{"compound": "Hg3Cd7S8Cl4", "space_group": "Cm, #8", "method": "r2SCAN+rVV10", "magnetic moment per atom [μB/atom]": 0.00}
{"compound": "GeTc2O6", "space_group": "P42/mnm, #136", "method": "DFT-r2SCAN", "largest atom-resolved magnetic moment [Bohr magnetons]": 1.54, "J_s [T]": 0.00, "energetic preference for ferromagnetism over the lowest-lying alternative ordering [meV per magnetic atom]": -217}
{"compound": "Be3As2", "space_group": "I-42d, #122", "method": "diffusion Monte Carlo on cohesion (with LDA's fixed nodes, against r2SCAN+rVV10)", "DMC correction to E_coh [eV/atom]": -0.40}
{"compound": "CsAgO", "space_group": "Cmcm, #63", "method": "AFQMC on cohesion (with the RPA's size correction)", "AFQMC cohesive energy [eV/atom]": 2.92, "relative correlation contribution to the cohesive energy [%]": 62}
{"compound": "Sb2Te3", "space_group": "Pmm2", "method": "r2SCAN+D4", "magnetic moment per atom [μB/atom]": 0.00}
{"compound": "Sr2Co3O8", "space_group": "P-1, #2", "system": "element: Li", "method": "r2SCAN+U", "mean binding energy of Li in the voids [eV per atom]": 3.62, "mean voltage on filling with Li [V]": 3.62, "swelling on filling with Li [%]": 1.9, "energy above rivals once filled with Li [meV per atom]": 53, "mean voltage of filling it with Li [V]": 3.62}
{"compound": "Li13Si3", "space_group": "C2/m", "method": "DFT-PBE", "DOS(E_F) [per eV per atom]": 0.25}
{"compound": "LiAuF2", "space_group": "R-3m, #166", "method": "the RPA on the volume (on PBEsol's orbitals)", "equilibrium volume V_0 within the random phase approximation (RPA) [Å^3/atom]": 12.06}
{"compound": "Na2ZrTe3", "space_group": "C2/m, #12", "method": "DFT-PBE", "atomic volume [Å^3/atom]": 30.6}
{"compound": "Li3P7", "space_group": "P212121, #19", "method": "a learned potential, on a structure that the potential relaxed and DFT didn't", "volume after relaxation with a machine-learning interatomic potential instead of DFT [Å^3/atom]": 19.56, "MLIP formation energy (MLIP-relaxed structure, no DFT relaxation) [eV/atom]": -0.377, "MLIP energy above competing phases (MLIP-relaxed structure, no DFT relaxation) [meV/atom]": 43}
{"compound": "Ni2TaTe2S", "space_group": "P21/m, #11", "method": "r2SCAN+rVV10", "theoretical density [g/cm³]": 7.67, "ΔE vs. competing phases [meV/atom]": 50, "cohesive energy [eV/atom]": 4.88, "DOS(E_F) [per eV per atom]": 0.51}
{"compound": "LuScCo6B4", "space_group": "P6/mmm, #191", "system": "ISPIN = 1", "method": "DFT-r2SCAN", "theoretical density [g/cm³]": 8.36, "cohesive energy [eV/atom]": 5.56, "DOS(E_F) [per eV per atom]": 0.512}
{"compound": "NaSbS2", "space_group": "Pc, #7", "method": "rev-vdW-DF2", "theoretical density [g/cm³]": 3.57, "ΔE vs. competing phases [meV/atom]": 23, "measured": "NaSbS2 (β, NaCl type, high-temperature modification, Fm-3m): density 3.6 g/cm³ (X-ray density)"}
{"compound": "DyAuSi", "space_group": "P-6m2", "method": "DFT-r2SCAN", "atomic volume [Å^3/atom]": 20.6}
{"compound": "Mn4O5", "space_group": "P2/c", "method": "DFT-r2SCAN", "magnetic moment per atom [μB/atom]": 0.00}
{"compound": "Nb4NiSi", "space_group": "P4/nbm, #125", "system": "ISPIN = 1", "method": "DFT-r2SCAN", "theoretical density [g/cm³]": 7.95, "cohesive energy [eV/atom]": 6.29, "DOS(E_F) [per eV per atom]": 0.534}